DFT results

Q: What does r2SCAN+rVV10 give for the band of the wag of NH2 bonded to Ga (one mode per cell) at the reacting site after the step N-H* + SiMe3(NMe2) → N-SiMe3* + HNMe2 on NH2/H-terminated GaN(10-10) (one NH2 on each surface Ga, one H on each surface N) (slab model with a cell area of 1.0 nm²) (remark: the product may have lower forms)?
A: The band position (harmonic approximation) is 709 cm-1 and the ω_harm (D in place of H) is 529 cm-1.

Task: estimate the HSE06 result for a V_N–H pair near the SiO2/Al0.25Ga0.75N heterointerface on the polar faces (Al0.25Ga0.75N side of interface 1 with SiO2 (Al0.25Ga0.75N(0001), metal polarity), distance 1.3 Å) (remark: one site in one model; the passivant doesn't stay bonded at the defect; the defect moves or rebonds away from this site; its depth differs with its charge).
Answer: M_tot (spin) for charge state +4 0.00 Bohr magnetons, nearest-neighbour distance of the H atom (H–O), q = +4 0.980 Å and IAO charge of the H atom, charge state +4 0.42 e